Simulation summary

r2SCAN+SOC predicts that a neutral Al antisite on the Pt site in Ru₂Pt₂NiAl₅ [P4/mmm] (40-atom supercell, referenced to the pure elements) has a formation energy E_f of 1.8 eV.
PBEsol predicts that a Sc substitutional on Zr (site 2 of 2) in Zr₄Ti₂NbN₇ [R3̄m] (with 8.33% scandium) has a DOS near EF (about ±0.4 eV) of 0.361 states/eV per atom.
Experimentally, Ni (Fm-3m) has a work function of 5.04 eV. PBEsol gives hcp Ni (112̄0) (4.9-Å-thick slab) an electron work function of 4.6 eV.
PBEsol predicts that a Sr substitutional on Mg in Mg₂RuH₄ [Cmcm] (substituted fraction x = 1/16) has a computed largest eigenvalue gap in the neighborhood of the Fermi level of 0.766 eV and a computed energy gap between occupied and unoccupied states of 0.766 eV.
BEEF-vdW predicts that a Zr substitutional on W (15-fold site) in W₅Si₃ [C2/c] (substituted fraction x = 1/20) has a DOS near EF (about ±0.4 eV) of 0.526 states/eV per atom.
HSE12s gives KHBr₂ [I4/mcm] a computed band-gap energy of 5.6 eV.
LDA gives Pd₃Cu (101̄0) [P6₃/mmc] (9.3-Å-thick slab) a surface energy per unit area of 1.9 J/m2.
HSE06 predicts that V₃Ru₃Ga₂ (112̄0) [R3m] (4.2-Å-thick slab) has a computed band-gap energy of 0.0 eV.
r2SCAN predicts that In substituting for Pb in BaCaPb [Pnma] (1 in 8) has a cell spin magnetic moment of 1 μ_B and a largest local magnetic moment (spin contribution) of 0.158 μ_B.
HSE06 gives a N substitutional on P (site 3 of 3) in Ga₈P₆AsSb [Amm2] (with 16.7% nitrogen) a computed largest eigenvalue gap in the neighborhood of the Fermi level of 0.243 eV and a computed energy gap between occupied and unoccupied states of 0.243 eV.
HSE06 predicts that Ru6Ta5MoNi4 [Fmm2] (remark: doubtful: it includes the strain energy of another functional's geometry) has an excess enthalpy over a mechanical mixture of P4mm Ru₃Mo₃Ni₂ and P4mm Ru₃Ta₃Ni₂ of -28.96 meV atom⁻¹.
HSE06 predicts that AuSnInSe₃ [Cmcm] has a computed band-gap energy of 1.0 eV.
SevenNet-0 (machine-learned potential) predicts that Rh substituting for Al in ZnAl2O4 spinel [Fd-3m] (1 in 8) has a ΔE_sub of 6.1 eV.
HSE06+D3(BJ) predicts that TiSn4S2Se8 [P3m1] has a computed largest eigenvalue gap in the neighborhood of the Fermi level of 0.795 eV and a computed energy gap between occupied and unoccupied states of 0.795 eV.
PBEsol+DMFT gives an Ir substitutional on Mo in beta-MoSi₂ [P6₂22] (substituted fraction x = 1/9) a long-time d-shell moment in the paramagnet (maximum over sites) of 0.070 μ_B and a largest instantaneous d-electron local moment of 1.686 μ_B.
PBEsol gives a Sb substitutional on S (site 1 of 2) in SrCa₅S₆ [C2/m] (substituted fraction x = 1/18) a computed largest eigenvalue gap in the neighborhood of the Fermi level of 1.200 eV and a computed energy gap between occupied and unoccupied states of 0.000 eV.
PBEsol predicts that Hf₃Si₂ [P4/mbm] has a DOS near EF (about ±0.4 eV) of 0.651 states/eV per atom.
r2SCAN predicts that BaAu6Si8 [R-3] has a lattice parameter a of 9.018 Å and a unit cell dimension c of 12.26 Å.
r2SCAN predicts that TaRuCo₂ (100) [I4/mmm] (9.2-Å-thick slab) has a DOS near EF (about ±0.2 eV) of 1.177 states/eV per atom.
r2SCAN+SOC gives a La substitutional on Ba in Ba₂Ti₅O₉ [P4/mmm] (substituted fraction x = 1/4) a ΔE_sub of -1.0 eV.
HSE06 gives Mg26MnSe27 [F-43m] a computed largest eigenvalue gap in the neighborhood of the Fermi level of 3.372 eV, a computed energy gap between occupied and unoccupied states of 3.372 eV and a largest local magnetic moment (spin contribution) of 4.563 μ_B.
HSE06 predicts that TiMnRh₂ (110) [P4/mmm] (4.3-Å-thick slab) (remark: doubtful: it includes the strain energy of another functional's geometry) has a surface energy per unit area of 2.0 J/m2.
DSH predicts that Ca2MgTe2S [Immm] has a strong-absorption edge at α = 10 × 10⁴ cm⁻¹ of 4.270 eV, an optical reflectivity at a wavelength of 589 nm of 17.40 %, a refractive index n (λ = 589 nm) of 2.431, an imaginary refractive index (589 nm) of 0.000, a refractive index n (λ = 193 nm) of 2.535 and an imaginary refractive index (193 nm) of 2.128.
BEEF-vdW predicts that Ca₃LaInSnGe₄ [Pm] has a DOS near EF (about ±0.4 eV) of 0.434 states/eV per atom and an excess enthalpy over a mechanical mixture of P4/m La₄InSnGe₄ and P4/m Ca₄InSnGe₄ of -6.994 meV atom⁻¹.
TASK predicts that a sheet of VP₂S₆ [R3] (number of layers: 2) has a magnetic moment of 0.1 μB per atom.
r2SCAN predicts that IrRhIn₂ (110) [Fm3̄m] (11.3-Å-thick slab) has an average distance from each atom to its closest neighbor of 2.730 Å, an extent of the slab's atomic coordinates along the surface normal of 9.475 Å and a minimum nearest-neighbour distance of 2.663 Å.
r2SCAN gives a (110) film of PdNi₄ (t_film ≈ 8 Å, surface ∥ parent {210}_cubic, outermost Ni → Pt) an electron work function of 4.9 eV.
AM05 gives Ga₂SbS₄ (100) [I4/m] (10.8-Å-thick slab) a DOS near EF (about ±0.2 eV) of 0.651 states/eV per atom.
r2SCAN+rVV10 gives a Cl substitutional on O in ilmenite NiTiO₃ (substituted fraction x = 1/24) (remark: not the ground state) a cell spin magnetic moment of 15 μ_B and a largest local magnetic moment (spin contribution) of 1.649 μ_B.
PBEsol predicts that Au₃In₄Sb₂ [Immm] has an incompressibility of 76 GPa.
HSE06 gives a (110) film of Cs₂TlMnCl₆ (thickness t ≈ 8 Å (ordered-cell indices), F substitution at the outermost Cl sites) a magnetic moment of 0.4 μB per atom.
r2SCAN gives a (10-10) film of FeGa₂Al₆ (thickness t ≈ 12 Å (ordered-cell indices), Tl substitution at the outermost Al sites) a magnetic moment of 0.1 μB per atom.